CuZn<sub>2</sub>GaS<sub>4</sub> (I-42m) (+1.5% [001] uniaxial strain, lateral dimensions fixed) was studied in PBEsol (remark: without LO-TO splitting), where its maximum zone-center phonon frequency (no LO-TO splitting) equals 343 1/cm. Ag<sub>2</sub>TaNbO<sub>6</sub> (R3) (+2% (0001) biaxial strain) was studied in PBEsol (remark: doubtful: it includes the strain energy of another functional's geometry), where its strain energy per atom equals 17.56 meV atom⁻¹. Experimentally, Lu2Si2O7 (C2/m) has a refractive index of 1.74 (Ce-doped). Within PBEsol, Lu2Si2O7 (C2/m) is found to have a lowest Γ-point phonon frequency excluding acoustic modes (imaginary reported as negative) of 89.30 1/cm, an average high-frequency dielectric constant of 3.319 and a static refractive index n(0) averaged over directions of 1.822. Experimentally, Ag (Fm-3m) has a bulk modulus of 105 GPa (adiabatic). Within CHGNet 0.3.0 (machine-learned potential), Ag (Fm-3m) is found to have a bulk modulus of 74 GPa. CdZn4Se5 (I-4m2) (+1.6% uniaxial strain along [110], other dimensions held) was studied in PET-OMat-S (machine-learned potential), where its strain energy per atom equals 1.463 meV atom⁻¹ and its uniaxial normal stress (compression negative) equals 1.160 GPa. In<sub>4</sub>SeS<sub>3</sub> (P-6m2) was studied in r²SCAN+D3(BJ), where its theoretical density equals 4.834 g/cm^3, its average nearest-neighbor distance ⟨d<sub>NN</sub>⟩ equals 2.552 Å, its lattice constant a equals 3.908 Å and its c lattice constant equals 32.96 Å. HfSn3O8 (Pmmm) was studied in GLLB-SC, where its calculated band gap equals 3.86 eV. La<sub>3</sub>Sc (Imm2) (+2.4% [010] uniaxial strain, lateral dimensions fixed) was studied in r²SCAN, where its average Fermi velocity equals 1.827 10⁵ m/s, its strain energy per atom equals 3.210 meV atom⁻¹ and its uniaxial normal stress (compression negative) equals 1.276 GPa. Within PBEsol, Mg<sub>2</sub>SnGeO<sub>6</sub> (Cm) (-1.5% (100) biaxial strain, out-of-plane dimension fixed) is found to have a calculated direct band gap of 0.688 eV. Within PET-OMat-S (machine-learned potential), Cu2In5 (I4/mmm) (at 2 GPa) (remark: doubtful: it relaxed to a cell whose proportions differ from the given one's by over 8%) is found to have a mean atomic volume of 21.0 Å^3/atom. InHgO (P4/mmm) was studied in AM05, where its ΔE<sub>f</sub> equals -0.08 eV/atom. Within HSE03, an isolated sheet of InGaSe<sub>2</sub> is found to have a calculated direct band gap of 2.476 eV.